{"compound": "PbIrPAs", "space_group": "No. 156", "system": "biaxially strained by +2% in the (0001) plane, cell otherwise fixed", "method": "PET-OMat-S (machine-learned potential)", "energy relative to the unstrained cell [meV/atom]": 5.071, "mean in-plane stress, positive in tension [GPa]": 1.628}
{"compound": "Cd2SSe", "space_group": "R3m", "system": "+1.5% biaxial strain in the (0001) plane, other dimensions held", "method": "PBE+D3", "lowest optical phonon at the zone centre (negative if imaginary) [cm⁻¹]": 35.91}
{"compound": "ThIn4C4", "space_group": "No. 87", "method": "r2SCAN+SOC", "remark": "doubtful: it includes the strain energy of another functional's geometry", "formation energy [eV per atom]": 0.6}
{"compound": "Rb2Sc2Cr2O7", "space_group": "No. 164", "method": "PBE+U", "formation energy [eV per atom]": -2.3}
{"compound": "Zn2BVO6", "space_group": "No. 146", "method": "PBEsol", "density [g/cm³]": 5.025, "mean distance to the nearest neighbour [Å]": 1.643, "lattice constant a [Å]": 4.804, "lattice constant c [Å]": 14.31, "mean distance from the Zn site to its 6 nearest neighbours [Å]": 2.095}
{"compound": "TaMn3Zn4", "space_group": "No. 65", "system": "+1.5% biaxial strain parallel to (100)", "method": "PBE", "calculated band gap [eV]": 0.0}
{"compound": "ordered MoS0.25Se1.75", "space_group": "No. 8", "system": "uniaxial strain ∥ [010]: -1.6%", "method": "GFN1-xTB (tight binding)", "remark": "doubtful: it relaxed to a cell whose proportions differ from the given one's by over 8%", "hole mass (harmonic mean over directions) [m_e]": 1.272, "energy relative to the unstrained cell [meV/atom]": 1.990, "uniaxial stress, positive in tension [GPa]": -2.028}
{"compound": "Na4FeO3", "space_group": "No. 9", "system": "treated as non-magnetic", "method": "PBEsol", "energy relative to the ferromagnetic start [meV per Fe atom]": 1557}